A neutral vacancy on the Sn sublattice (site 2 of 2) in Sn2Pt2S3Se5 (P3m1, trigonal) (pure-element reservoirs, 48-atom supercell) was studied in HSE06 (remark: doubtful: it includes the strain energy of another functional's geometry), where its E_form equals 4.59 eV.
Within r2SCAN, neutral interstitial S in InCoTiS3 (P21/m, monoclinic) (36-site supercell) is found to have a largest atomic shift in the host crystal of 0.170 Å.
Co4CuAl5 (P4/mmm, tetragonal) was studied in MACE-MPA-0 (machine-learned potential), where its VRH shear modulus G equals 93.63 GPa, its E_VRH equals 238.5 GPa, its elastic tensor component C11 equals 271.1 GPa, its elastic tensor component C12 equals 125.2 GPa, its elastic tensor component C13 equals 137.3 GPa and its elastic tensor component C33 equals 239.0 GPa.
Within r2SCAN, BaVO2H (P4/mmm, tetragonal) is found to have a N(E) within ~0.4 eV of E_F of 0.266 states/eV per atom, a spin polarization near E_F of 99.89 % and a largest on-site spin moment of 1.581 μ_B.
Within MS1, the (10-11) face of Mg2Sc2Pt3 (R-3m, rhombohedral) (11.6-Å-thick slab) is found to have a N(E) within ~0.2 eV of E_F of 0.498 states/eV per atom.
Within rev-vdW-DF2, the (001) face of BaSrGe3 (Cmcm, orthorhombic) (8.4-Å-thick slab) (remark: doubtful: it includes the strain energy of another functional's geometry) is found to have a surface energy σ of 0.61 J/m2.
Within PBEsol, an Ag-on-Ni substitution (6-fold site) in La3Ni7Cu2 (C2/m, monoclinic) (sublattice concentration 1/21) is found to have a N(E) within ~0.4 eV of E_F of 0.650 states/eV per atom.
Within MS0, a neutral Ti-on-Ni antisite defect in Ti3MoNi2 (P4/mmm, tetragonal) (pure-element reservoirs, 24-atom supercell) (remark: doubtful: it includes the strain energy of another functional's geometry) is found to have an E_form of 1.33 eV.
Within r2SCAN+rVV10, a neutral vacancy on the Zn sublattice in Ba2Zn2AsSbF2 (P4mm, tetragonal) (pure-element reservoirs, 32-atom supercell) (remark: doubtful) is found to have an E_form of 1.34 eV.
Pb4SnSSe4 (I4/m, tetragonal) was studied in r2SCAN, where its formation energy equals -0.62 eV per atom.
Within TASK, a Co-on-Pt substitution in 1T-PtS2 (16.7% Co-doped) (remark: doubtful) is found to have a net spin magnetic moment per cell of 0.115 μ_B and a largest on-site spin moment of 0.009 μ_B.
Within mBEEF, a neutral vacancy on the Au sublattice (4-fold site) in Sr3Mg2Au4Ga2 (P-3m1, trigonal) (33-site supercell) is found to have a N(E) within ~0.4 eV of E_F of 0.514 states/eV per atom.
Within r2SCAN, Pd substituting for Ni (site 1 of 5) in VNi14Ga (P4/mmm) (1 in 28) (remark: doubtful) is found to have a substitutional energy of 0.41 eV.
Within r2SCAN, a neutral Pd-on-Al antisite defect in Zr3PdNiCuAl3 (P-6, hexagonal) (pure-element reservoirs, 27-atom supercell) is found to have an E_form of 0.46 eV.
The (100) face of Li2TlAsS4 (I-42m, tetragonal) (16.5-Å-thick slab) was studied in HSE06, where its surface energy σ equals 0.22 J/m2.
Within PET-OMAD-S+D3(BJ) (machine-learned potential), Na2LiCa6N3Te3 (C2/m, monoclinic) is found to have a formation energy of -1.18 eV per atom.
Within r2SCAN+SOC, TiNbSb (P4/nmm, tetragonal) is found to have a N(E) within ~0.2 eV of E_F of 0.507 states/eV per atom.
The (11-20) surface of CsYbS2 (R-3m) (4.0 Å film) was studied in r2SCAN (remark: 4f levels left out), where its conduction band minimum below the vacuum level equals 1.79 eV.
The (010) face of Ga3NPSb (Cm, monoclinic) (3.7-Å-thick slab) was studied in r2SCAN, where its VBM depth below vacuum equals 5.57 eV.
A neutral Mg-on-Bi antisite defect in Mg2BiN (R-3m, rhombohedral) (28-site supercell) was studied in r2SCAN, where its average nearest-neighbor outward relaxation at the defect site equals -0.037 Å and its largest atomic shift in the host crystal equals 0.100 Å.
Within r2SCAN, a F-on-O substitution (site 1 of 3) in CuB2SnO6 (P-1, triclinic) (sublattice concentration 1/18) is found to have a theoretical widest DOS gap near the Fermi level E_F of 1.204 eV and a theoretical HOMO-LUMO energy gap ΔE_HL of 0.000 eV.
An Au-on-Nb substitution (site 2 of 2) in NbIr (Pmma, orthorhombic) (sublattice concentration 1/12) was studied in vdW-DF3-opt2 (remark: doubtful: it includes the strain energy of another functional's geometry), where its substitutional energy equals 1.14 eV.
Within optB88-vdW, Hf substituting for Zr in ZrTiMo2Si4 (Pmm2) (1 in 4) (remark: doubtful: it includes the strain energy of another functional's geometry) is found to have a substitutional energy of 0.04 eV.
Neutral interstitial Mg in MgZn5SeTe5 (P3m1, trigonal) (pure-element reservoirs, 36-atom supercell) was studied in PET-OMat-S (machine-learned potential), where its E_form equals 1.88 eV.